First-principles data

According to RPBE, the (01-12) surface plane of trigonal iron cobalt germanide (Fe$_{3}$Co$_{4}$Ge$_{2}$) in P-3m1 has a surface energy per unit area of 1.7 J/m^2.

According to DFT-r2SCAN, the (10-10) surface of Mn5Fe in P-3m1 has a surface energy per unit area of 2.0 J/m^2.

According to DFT-r2SCAN, the (112) surface of La3Ac in I4/mmm has a surface energy per unit area of 0.7 J/m^2.

According to DFT-r2SCAN, the (331) surface plane of cubic zinc beryllium telluride (Zn$_{3}$BeTe$_{4}$) in P-43m has a surface energy per unit area of 0.5 J/m^2.

At the DFT-r2SCAN level, a (011)-oriented orthorhombic Gd$_{4}$C$_{2}$I$_{5}$ surface in Immm shows a surface energy per unit area of 0.1 J/m^2.

At the r2SCAN+rVV10 level, the (110) surface plane of monoclinic hafnium zirconium oxide (Hf$_{3}$ZrO) in Cm shows a surface energy per unit area of 2.4 J/m^2.

At the r2SCAN+rVV10 level, the (100) surface plane of tetragonal potassium cadmium antimonide (KCd$_{2}$Sb$_{2}$) in P4/nmm shows a surface energy per unit area of 0.5 J/m^2.

At the DFT-r2SCAN level, a (01-18)-oriented rhombohedral Li-Al compound Li$_{3}$Al$_{2}$ surface in R-3m shows a surface energy per unit area of 0.8 J/m^2.

At the r2SCAN+rVV10 level, a (001)-oriented monoclinic palladium selenite surface in C2/m shows a surface energy per unit area of 0.2 J/m^2.

At the DFT-r2SCAN level, a (001)-oriented tetragonal Ag$_{4}$TeSe$_{5}$ surface in I4/m shows a surface energy per unit area of 0.3 J/m^2.

According to DFT-r2SCAN, a (10-1)-oriented monoclinic Ti$_{2}$FeRu$_{4}$RhB$_{2}$ surface in P2/m has a surface energy per unit area of 2.7 J/m^2.

At the DFT-r2SCAN level, a (111)-oriented tetragonal Rh-Pt compound RhPt$_{3}$ surface in I4/mmm shows a surface energy per unit area of 2.0 J/m^2.